* Gd3GaO in Pm-3m: r²SCAN calculated band gap 0.0 eV
* LaZn₁₀Al₂ in No. 69: r²SCAN La 5d projected DOS at the Fermi level (states/eV per La atom) 0.60, La 4f projected DOS at the Fermi level (states/eV per La atom) 0.13, Zn 3d projected DOS at the Fermi level (states/eV per Zn atom) 0.008, Al 3p projected DOS at the Fermi level (states/eV per Al atom) 0.24
* K₂VBr₂F₄ in No. 69: r²SCAN+U modulus of the vanadium nuclear quadrupole coupling e²Qq/h 12.5 MHz, highest ν_NQR(V) 2.68 MHz, EFG tensor eigenvalue Vzz for Br 22.5 ×10²¹ V/m², EFG asymmetry (Br) 0.19, modulus of the bromine nuclear quadrupole coupling e²Qq/h 168 MHz, highest ν_NQR(Br) 84.6 MHz
* NaIn₂UCl₆ in No. 146: r²SCAN+U me* (∥ ab) 1.2 m_e, electron effective mass me* along the c direction 0.80 m_e
* RbAu₂Pb₂ in No. 12: r²SCAN unscreened plasma frequency 3.63 eV, square root of the mean-square Fermi velocity 6.92 ×10⁵ m/s, resistivity–mean free path product (ρλ) 27.7 ×10⁻¹⁶ Ω m², smallest principal plasma frequency 2.00 eV, ωp,max 4.32 eV, product of bulk resistivity and mean free path (ρ0λ) along the optimal axis 19.9 ×10⁻¹⁶ Ω m²
* C23H34O3 in P1: r²SCAN+rVV10 closest H–O contact distance 0.97 Å, closest C–H contact distance 1.09 Å, closest C–O contact distance 1.22 Å, C–C nearest-neighbor distance 1.34 Å
* Tl₂Sc₂SnSe₆ in No. 12: r²SCAN+rVV10 density-of-states mass of conduction electrons 1.3 m_e, Nc at 300 K 3.8e+19 cm⁻³, energy separation to the next conduction band 1.46 eV, mh 0.49 m_e, hole density-of-states effective mass 0.97 m_e, 300 K effective density of valence-band states NV 2.4e+19 cm⁻³
* Rb₂V₃F₈ in No. 12: HSE06 calculated band gap 3.0 eV